Calculated properties

We ran r2SCAN+U on Li3Mn2(CO3)3F (space group Cc, #9) and found that its density is 3.04 g/cm³ and its energy above competing phases is 51 meV/atom.
We ran DFT (r2SCAN) on Y2Cu2S3 (space group R-3m, #166) and found that its density is 5.28 g/cm³, its energy above competing phases is 367 meV/atom, its cohesive energy is 4.91 eV/atom and its states at Fermi level is 0.27 per eV per atom.
When Nb3C (space group Pmn2_1, #31) is calculated with DFT (r2SCAN), the density is 7.99 g/cm³, the energy above competing phases is 25 meV/atom, the cohesive energy is 7.15 eV/atom and the states at Fermi level is 0.52 per eV per atom.
We ran r2SCAN+rVV10 on La2ZnRhSe6 (space group P2_1/c, #14) and found that its density is 6.70 g/cm³, its energy above competing phases is 62 meV/atom and its cohesive energy is 4.66 eV/atom.
When HfRuTaO7 (space group P2/c, #13) is calculated with r2SCAN+rVV10, the density is 8.21 g/cm³, the energy above competing phases is 40 meV/atom and the cohesive energy is 6.76 eV/atom.
When Te8O17F15 (space group P1, #1) is calculated with hybrid DFT (HSE06), the density is 4.36 g/cm³ and the energy above competing phases is 19 meV/atom.
When TiSi2 (space group I41/amd) (no spin) is calculated with DFT (r2SCAN), the density is 4.07 g/cm³, the cohesive energy is 5.22 eV/atom and the states at Fermi level is 0.277 per eV per atom. Experiment gives TiSi2 (Fddd) a density of 4.043 g/cm³.
When La2MgPtSe5 (space group I4/mcm) is calculated with r2SCAN+rVV10, the density is 6.34 g/cm³, the energy above competing phases is 266 meV/atom, the cohesive energy is 4.78 eV/atom and the states at Fermi level is 0.17 per eV per atom.
When BaCu3NbO5 (space group Pc, #7) is calculated with DFT (r2SCAN), the density is 5.66 g/cm³, the energy above competing phases is 43 meV/atom and the cohesive energy is 5.38 eV/atom.
When Ag2GaAlO4 (space group P2_1/m, #11) is calculated with DFT (r2SCAN), the density is 6.80 g/cm³, the energy above competing phases is 4 meV/atom and the cohesive energy is 4.74 eV/atom.
When TiNbNi2 (space group Pmmn, #59) is calculated with DFT (r2SCAN), the density is 7.70 g/cm³, the energy above competing phases is 68 meV/atom, the cohesive energy is 5.37 eV/atom and the states at Fermi level is 0.62 per eV per atom.
When InNbO3 (space group P2_1/c, #14) is calculated with DFT (r2SCAN), the density is 5.74 g/cm³, the energy above competing phases is 32 meV/atom and the cohesive energy is 5.79 eV/atom.